a Si vacancy with added 2 H near the interface of HfO2/SiO2 on Si0.75Ge0.25(001) strained to Si, 3.1 Å into the Si0.75Ge0.25 from interface 1, the upper (001) face of Si0.75Ge0.25 against SiO2
functional: DFT (r2SCAN)
remark: one site in one model; not checked against measurements
binding energy (positive if bound) relative to 2 separate atoms of interstitial H 6.6 Å into the Si0.75Ge0.25 (Fermi level at the VBM of Si0.75Ge0.25): 4.29 eV